Calculated properties

According to HSE06 on r2SCAN geometries, an O atom (bonded to 4 In; 1.97 Å from the defect) at interstitial H (charge -1; as a hydroxyl; nearest metals In at 2.6 Å, In at 2.7 Å, In at 2.7 Å, In at 2.7 Å and In at 2.9 Å) in non-crystalline In2O3 (remark: such values missed their lab check; a learned potential made the glass; it may ionize in a larger cell; metals trap two of the electrons, and in HSE06 such forms are almost never as stable as charge +1; the sign means little, as η is near 1) has a ¹⁷O NMR quadrupolar coupling parameter C_Q of -2.89 MHz. According to HSE06 on r2SCAN geometries, an O atom (bonded to 1 Ga and 3 Zn; to 4 Zn without the defect; 3.61 Å from the defect) at interstitial H (charge -1; as a hydroxyl; nearest metals Zn at 2.7 Å, Ga at 2.7 Å, Ga at 2.9 Å, In at 2.9 Å and Ga at 3.2 Å) in amorphous multicomponent oxide with In, Ga and Zn cations in a mole ratio of 1:3:2 (remark: such values missed their lab check; a learned potential made the glass; metals trap two of the electrons, and in HSE06 such forms are almost never as stable as charge +1) has a ¹⁷O NMR quadrupolar coupling parameter C_Q of 5.03 MHz. At the LAK on r2SCAN geometries level, an O atom (bonded to 1 Ga and 2 Zn; 2.71 Å from the defect) at an O vacancy with one H 3.6 Å away (charge -1; as H on metal; the missing O was bonded to 4 Zn; the metals nearest to the vacant site are Zn at 1.6 Å, In at 1.6 Å, Zn at 1.9 Å, Zn at 3.3 Å and Zn at 3.5 Å) in amorphous multicomponent oxide with In, Ga and Zn cations in a mole ratio of 1:3:6 (remark: such values missed their lab check; a learned potential made the glass; metals trap two of the electrons, and in HSE06 such forms are almost never as stable as charge +1) shows a ¹⁷O NMR quadrupolar coupling parameter C_Q of 3.96 MHz. According to LAK on r2SCAN geometries, an O atom (bonded to 3 In and 1 Ga; 3.63 Å from the defect) at interstitial H (charge -1; as a hydroxyl; nearest metals In at 2.5 Å, In at 2.6 Å, In at 2.7 Å, In at 2.7 Å and In at 3.0 Å) in amorphous multicomponent oxide with In, Ga and Zn cations in a mole ratio of 10:1:1 (remark: such values missed their lab check; a learned potential made the glass; it may ionize in a larger cell; metals trap two of the electrons, and in HSE06 such forms are almost never as stable as charge +1; includes a lasting rearrangement of the glass) has a ¹⁷O NMR quadrupolar coupling parameter C_Q of -2.43 MHz. At the HSE06 on r2SCAN geometries level, an O atom (bonded to 2 In and 1 Zn; to 2 In and 2 Zn without the defect; 2.77 Å from the defect) at an O vacancy holding one H (charge +1; as H on metal; the missing O was bonded to 2 In and 1 Zn; nearest metals Zn at 2.0 Å, In at 2.1 Å, In at 2.5 Å, Zn at 2.8 Å and Zn at 3.2 Å) in amorphous In-Zn oxide (In:Zn = 1:5) (remark: such values missed their lab check; a learned potential made the glass) shows a ¹⁷O NMR quadrupolar coupling parameter C_Q of -2.48 MHz. At the DFT-r2SCAN level, an O atom (bonded to 3 Ga and 1 Zn at 1.91 to 2.17 Å) in amorphous In-Ga-Zn oxide (In:Ga:Zn = 1:4:1) (defect-free, quenched sample 7) (remark: such values missed their lab check; a learned potential made the glass) shows a ¹⁷O NMR quadrupolar coupling parameter C_Q of -1.49 MHz and a quadrupolar asymmetry of 0.52. At the DFT-r2SCAN level, an O atom (bonded to 2 Ga and 1 Zn; 2.53 Å from the defect) at an O vacancy (charge 0; the missing O was bonded to 1 In and 2 Ga; nearest metals Ga at 1.5 Å, Ga at 1.8 Å, In at 2.9 Å, In at 2.9 Å and Zn at 3.2 Å) in amorphous In-Ga-Zn oxide (In:Ga:Zn = 1:2:1) (remark: such values missed their lab check; a learned potential made the glass) shows a ¹⁷O NMR quadrupolar coupling parameter C_Q of 5.40 MHz and a quadrupolar asymmetry of 0.59. According to HSE06 on r2SCAN geometries, an O atom (bonded to 2 Ga and 1 Zn at 1.89 to 1.90 Å) in Ga-Zn-O in the amorphous phase (Ga:Zn at. ratio 2:1) (pristine, quenched model 8) (remark: such values missed their lab check; a learned potential made the glass) has a ¹⁷O NMR quadrupolar coupling parameter C_Q of 5.67 MHz. According to HSE06 on r2SCAN geometries, an O atom (neighbours In at 2.11 Å (which has 6 O), In at 2.11 Å (5 O), In at 2.17 Å (6 O), In at 2.58 Å (4 O); 3.72 Å from the defect) at an O vacancy holding one H (charge -1; as H on metal; the missing O was bonded to 2 In and 2 Zn; nearest metals Zn at 1.9 Å, In at 2.2 Å, In at 2.3 Å, Zn at 2.3 Å and Zn at 3.0 Å) in amorphous multicomponent oxide with In, Ga and Zn cations in a mole ratio of 3:1:1 (remark: such values missed their lab check; a learned potential made the glass; it may ionize in a larger cell; metals trap two of the electrons, and in HSE06 such forms are almost never as stable as charge +1) has a ¹⁷O NMR quadrupolar coupling parameter C_Q of -1.71 MHz and a quadrupolar asymmetry of 0.26. At the LAK on r2SCAN geometries level, an O atom (bonded to 3 Ga; 3.51 Å from the defect) at an O vacancy holding one H (charge +1; as H on metal; the missing O was bonded to 1 In and 2 Ga; nearest metals Ga at 1.7 Å, In at 2.2 Å, Ga at 2.4 Å, In at 3.2 Å and Ga at 3.6 Å) in In-Ga-O in the amorphous phase (In:Ga at. ratio 1:2) (remark: such values missed their lab check; a learned potential made the glass) shows a ¹⁷O NMR quadrupolar coupling parameter C_Q of 5.36 MHz. At the LAK on r2SCAN geometries level, an O atom (bonded to 3 In and 1 Ga; to 4 In and 1 Ga without the defect; 3.13 Å from the defect) at interstitial H (charge -1; as H on metal; nearest metals In at 1.8 Å, In at 1.9 Å, In at 2.9 Å, In at 3.0 Å and Ga at 3.7 Å) in amorphous In-Ga oxide (In:Ga = 2:1) (remark: such values missed their lab check; a learned potential made the glass; usually not the lowest form at this charge) shows a ¹⁷O NMR quadrupolar coupling parameter C_Q of 1.83 MHz. According to HSE06 on r2SCAN geometries, an O atom (bonded to 1 In, 1 Ga and 2 Zn; to 1 Ga and 2 Zn without the defect; 2.61 Å from the defect) at two interstitial H from a split H2 (charge 0; as one H on metal and a hydroxyl; the metals nearest to either H are Zn at 1.7 Å, Zn at 1.8 Å, Zn at 2.2 Å, In at 2.6 Å and In at 2.8 Å) in amorphous multicomponent oxide with In, Ga and Zn cations in a mole ratio of 2:1:3 (remark: such values missed their lab check; a learned potential made the glass) has a ¹⁷O NMR quadrupolar coupling parameter C_Q of -1.93 MHz. According to LAK on r2SCAN geometries, an O atom (bonded to 1 In and 3 Ga; to 1 In and 2 Ga without the defect; 2.67 Å from the defect) at an O vacancy with one H 6.0 Å away (charge -1; as H on metal; the missing O was bonded to 1 In and 2 Ga; the metals nearest to the vacant site are In at 2.0 Å, Zn at 2.3 Å, Ga at 2.5 Å, Ga at 3.0 Å and In at 3.1 Å) in amorphous multicomponent oxide with In, Ga and Zn cations in a mole ratio of 2:3:1 (remark: such values missed their lab check; a learned potential made the glass; it may ionize in a larger cell; metals trap two of the electrons, and in HSE06 such forms are almost never as stable as charge +1) has a ¹⁷O NMR quadrupolar coupling parameter C_Q of -2.32 MHz. At the DFT-r2SCAN level, an O atom (bonded to 4 In at 2.14 to 2.25 Å) in amorphous multicomponent oxide with In, Ga and Zn cations in a mole ratio of 4:1:1 (pristine, quenched model 6) (remark: such values missed their lab check; a learned potential made the glass) shows a ¹⁷O NMR quadrupolar coupling parameter C_Q of 1.75 MHz and a quadrupolar asymmetry of 0.74. According to HSE06 on r2SCAN geometries, an O atom (bonded to 1 In, 1 Ga and 2 Zn; 3.06 Å from the defect) at interstitial H (charge -1; as H on metal; nearest metals Zn at 1.7 Å, Ga at 2.0 Å, Zn at 2.0 Å, Ga at 3.1 Å and Zn at 3.2 Å) in amorphous multicomponent oxide with In, Ga and Zn cations in a mole ratio of 2:1:2 (remark: such values missed their lab check; a learned potential made the glass; usually not the lowest form at this charge) has a ¹⁷O NMR quadrupolar coupling parameter C_Q of 2.63 MHz. At the DFT-r2SCAN level, an O atom (bonded to 1 Ga and 2 Zn; to 1 Ga and 3 Zn without the defect; 3.77 Å from the defect) at interstitial H (charge -1; as a hydroxyl; nearest metals Zn at 2.4 Å, Zn at 2.4 Å, Zn at 2.4 Å, Zn at 2.7 Å and Ga at 2.9 Å) in amorphous Ga-Zn oxide (Ga:Zn = 1:2) (remark: such values missed their lab check; a learned potential made the glass; it may ionize in a larger cell; metals trap two of the electrons, and in HSE06 such forms are almost never as stable as charge +1; includes a lasting rearrangement of the glass) shows a ¹⁷O NMR quadrupolar coupling parameter C_Q of 3.41 MHz and a quadrupolar asymmetry of 0.48. At the LAK on r2SCAN geometries level, an O atom (bonded to 4 Zn; 1.81 Å from the defect) at an O vacancy (charge +2; the missing O was bonded to 4 Zn; nearest metals Zn at 1.6 Å, Zn at 1.9 Å, Zn at 2.2 Å, Zn at 2.5 Å and Zn at 3.1 Å) in amorphous Ga-Zn oxide (Ga:Zn = 1:5) (remark: such values missed their lab check; a learned potential made the glass; includes a lasting rearrangement of the glass) shows a ¹⁷O NMR quadrupolar coupling parameter C_Q of 2.54 MHz. At the HSE06 on r2SCAN geometries level, an O atom (bonded to 2 In and 1 Ga; 3.18 Å from the defect) at interstitial H (charge -1; as H on metal; nearest metals In at 1.7 Å, Ga at 2.7 Å, In at 2.8 Å, Ga at 2.8 Å and Ga at 3.4 Å) in In-Ga-O in the amorphous phase (In:Ga at. ratio 1:1) (remark: such values missed their lab check; a learned potential made the glass; usually not the lowest form at this charge) shows a ¹⁷O NMR quadrupolar coupling parameter C_Q of 6.08 MHz. According to DFT-r2SCAN, an O atom (bonded to 3 Ga; 2.48 Å from the defect) at an O vacancy (charge +2; the missing O was bonded to 3 Ga; nearest metals Ga at 1.8 Å, Ga at 2.0 Å, Ga at 2.4 Å, Ga at 3.2 Å and Ga at 3.2 Å) in Ga-Zn-O in the amorphous phase (Ga:Zn at. ratio 5:1) (remark: such values missed their lab check; a learned potential made the glass) has a ¹⁷O NMR quadrupolar coupling parameter C_Q of 6.24 MHz and a quadrupolar asymmetry of 0.02. At the LAK on r2SCAN geometries level, an O atom (bonded to 3 Ga; 3.68 Å from the defect) at interstitial H (charge -1; as a hydroxyl; nearest metals Ga at 2.3 Å, Ga at 2.6 Å, In at 2.7 Å, Ga at 2.8 Å and Ga at 3.1 Å) in In-Ga-O in the amorphous phase (In:Ga at. ratio 1:5) (remark: such values missed their lab check; a learned potential made the glass; metals trap two of the electrons, and in HSE06 such forms are almost never as stable as charge +1) shows a ¹⁷O NMR quadrupolar coupling parameter C_Q of 4.84 MHz. According to DFT-r2SCAN, an O atom (bonded to 2 In and 2 Zn at 1.98 to 2.23 Å) in In-Zn-O in the amorphous phase (In:Zn at. ratio 1:2) (pristine, quenched model 6) (remark: such values missed their lab check; a learned potential made the glass) has a ¹⁷O NMR quadrupolar coupling parameter C_Q of 4.43 MHz and a quadrupolar asymmetry of 0.31. According to LAK on r2SCAN geometries, an O atom (bonded to 1 In, 2 Ga and 1 Zn; 2.46 Å from the defect) at an O vacancy holding one H (charge -1; as H on metal; the missing O was bonded to 2 In, 1 Ga and 1 Zn; nearest metals Zn at 1.8 Å, Ga at 2.0 Å, In at 2.2 Å, In at 2.6 Å and In at 3.3 Å) in amorphous multicomponent oxide with In, Ga and Zn cations in a mole ratio of 3:2:1 (remark: such values missed their lab check; a learned potential made the glass; it may ionize in a larger cell; metals trap two of the electrons, and in HSE06 such forms are almost never as stable as charge +1; includes a lasting rearrangement of the glass) has a ¹⁷O NMR quadrupolar coupling parameter C_Q of 3.04 MHz. At the HSE06 on r2SCAN geometries level, an O atom (bonded to 2 In and 2 Zn; 3.14 Å from the defect) at an O vacancy holding one H (charge +1; as H on metal; the missing O was bonded to 3 In and 1 Zn; nearest metals In at 2.0 Å, In at 2.3 Å, Zn at 2.6 Å, In at 2.7 Å and In at 3.6 Å) in amorphous In-Zn oxide (In:Zn = 1:3) (remark: such values missed their lab check; a learned potential made the glass) shows a ¹⁷O NMR quadrupolar coupling parameter C_Q of 2.79 MHz. According to LAK on r2SCAN geometries, an O atom (bonded to 3 Ga; 3.14 Å from the defect) at an O vacancy holding one H (charge -1; as H on metal; the missing O was bonded to 3 Ga; nearest metals Ga at 1.5 Å, Ga at 1.8 Å, Ga at 2.2 Å, Ga at 3.3 Å and Ga at 3.4 Å) in non-crystalline Ga2O3 (remark: such values missed their lab check; a learned potential made the glass; metals trap two of the electrons) has a ¹⁷O NMR quadrupolar coupling parameter C_Q of 4.56 MHz.